Within DFT-r2SCAN, the Bi_Zr defect (site 1 of 2) in Hf1 N4 Zr3 [#47] (x_Bi = 8.33%) is found to have a cell parameter a of 3.252 angstrom, a length of lattice vector b of 4.600 angstrom, a c of 6.532 angstrom, a ⟨d⟩ from the doped site to its 6 NNs of 2.380 angstrom and a relative variation of the volume per atom of 2.403 %.
The Pb_Cu defect in Cu1 Hf2 Sb3 [#115] (on 1 of 4 sublattice sites) was studied in DFT-PBE, where its cell parameter a equals 3.955 angstrom, its c equals 8.655 angstrom, its ⟨d⟩ from the doped site to its 8 NNs equals 3.007 angstrom and its relative variation of the volume per atom equals 2.791 %.
Al substituting for Zn (site 4 of 5) in CdZn5S6 [R3m] (20% Al) was studied in DFT-PBEsol, where its cell parameter a equals 3.884 angstrom, its c equals 56.52 angstrom, its ⟨d⟩ from the doped site to its 4 NNs equals 2.319 angstrom and its relative variation of the volume per atom equals 2.049 %.
S3 Sb4 Se3 [#10] was studied in PBE+D3(BJ), where its cell parameter a equals 6.809 angstrom, its length of lattice vector b equals 3.945 angstrom, its c equals 9.563 angstrom, its ρ equals 5.302 g/cm3, its average nearest-neighbor distance equals 2.726 angstrom and its conventional unit cell angle β equals 90.91 deg.
The Sn_Sc defect in calcite-type scandium borate [#167] (x_Sn = 25%) was studied in DFT-PBEsol, where its cell parameter a equals 4.816 angstrom, its c equals 15.46 angstrom, its ⟨d⟩ from the doped site to its 6 NNs equals 2.261 angstrom and its relative variation of the volume per atom equals 3.795 %.
Within DFT-PBEsol, the Ge_As defect in As2 Ba2 Mn3 O2 [#119] (on 1 of 8 sublattice sites) is found to have a cell parameter a of 4.056 angstrom, a c of 19.78 angstrom, a ⟨d⟩ from the doped site to its 4 NNs of 2.471 angstrom and a relative variation of the volume per atom of 0.019 %.
A (110) surface slab of Cd1 Mg1 Sc1 Sr1 (thickness ≈ 8 Å) was studied in DFT (LDA), where its cell parameter a equals 5.204 angstrom, its length of lattice vector b equals 7.592 angstrom, its average nearest-neighbor distance equals 3.010 angstrom and its thickness excluding van der Waals radii equals 6.084 angstrom.
The Te_S defect (site 1 of 5) in Cd4 Hg2 S5 Se1 [#8] (on 1 of 15 sublattice sites) was studied in DFT-PBEsol, where its cell parameter a equals 15.45 angstrom, its length of lattice vector b equals 4.190 angstrom, its c equals 9.966 angstrom, its ⟨d⟩ from the doped site to its 4 NNs equals 2.758 angstrom and its relative variation of the volume per atom equals 1.804 %.
A-type lutetia [#164] (ε_biaxial = -1.5%, strain plane (0001)) was studied in DFT-PBEsol, where its cell parameter a equals 3.510 angstrom and its c equals 5.814 angstrom.
The Sn_Ga defect in Al1 As1 Ga1 Sb1 [#25] (on 1 of 8 sublattice sites) was studied in DFT-r2SCAN, where its cell parameter a equals 4.181 angstrom, its length of lattice vector b equals 4.265 angstrom, its c equals 5.935 angstrom, its ⟨d⟩ from the doped site to its 4 NNs equals 2.748 angstrom and its relative variation of the volume per atom equals 2.021 %.
The Ni_Pd defect in iron palladium [#166] (x_Ni = 12.5%) was studied in DFT-PBEsol, where its cell parameter a equals 2.652 angstrom, its c equals 12.84 angstrom, its ⟨d⟩ from the doped site to its 12 NNs equals 2.620 angstrom and its relative variation of the volume per atom equals -2.237 %.
Within DFT-r2SCAN, Ga substituting for Si in LaPt3Si [Pmm2] (1 in 6) is found to have a cell parameter a of 4.142 angstrom, a length of lattice vector b of 4.151 angstrom, a c of 5.484 angstrom, a ⟨d⟩ from the doped site to its 5 NNs of 2.465 angstrom and a relative variation of the volume per atom of 0.612 %.